According to DFT-r2SCAN, normal Ga-O bond near the interface of a-Al2O3 on a-In3GaZn2O8 (0.4 Å into the amorphous Al2O3 from interface 1, total charge 0, reaction: Ga-O + H2O → Ga-OH + H-O) (remark: one path at one site in one model; may include a change elsewhere in the stack; the products have a lower arrangement; only H's modes are counted, with one too many at the saddle; not checked against measurements) has a zero-point energy correction to the forward activation energy, with hydrogen of -0.105 eV, a zero-point energy correction to the forward activation energy, with deuterium of -0.074 eV, a zero-point shift of the backward barrier, protium of -0.066 eV, a zero-point energy correction to the reverse barrier for deuterium of -0.047 eV, a ΔZPE of reaction for H of -0.039 eV and a zero-point energy correction to the reaction energy, with deuterium of -0.027 eV. According to transition-state theory on r²SCAN+rVV10, the reaction La-O + NH3 → La-NH2 + H-O of one molecule with one La-O bond in amorphous LaAlO3 (at one 2.45 Å bond picked as typical, with the attacked La bonded to 6 O, and the leaving O to 1 Al and 3 La at angles of 99°, 112° and 121° to the bond) (remark: not checked against measurements; a learned potential made the glass; other bonds change too; the attacked bond doesn't fully break; a higher saddle may lie on the way; no tunnelling or back reaction) has a log₁₀(k0/s⁻¹) at 25 °C, with the zero-point term absorbed into the prefactor k0 of 14.2, a log₁₀(k0/s⁻¹) at 400 °C, with the zero-point term absorbed into the prefactor k0 of 13.4 and a log₁₀(k0/s⁻¹) at 900 °C, with the zero-point term absorbed into the prefactor k0 of 13.2. According to optB88-vdW//rev-vdW-DF2, the reaction SiH4* + Cl* → SiH3* + HCl* on Si-terminated C49-TiSi2(021) (axes a < c < b) (remark: not checked against measurements) has an energy change of the surface reaction, each species adsorbed on its own of 0.55 eV. According to HSE06 on r²SCAN geometries, an O atom (bonded to 4 In; 3.79 Å from the defect) (the lower in coupling of 2 such) at an O vacancy holding two H (charge 0; as two H on metals; the missing O was bonded to 4 In; nearest metals In at 2.0 Å, In at 2.2 Å, In at 2.3 Å, In at 2.6 Å and In at 3.7 Å) in am-In2O3 (remark: such values missed their lab check; a learned potential made the glass) has a ¹⁷O quadrupolar coupling constant C_Q of -2.28 MHz.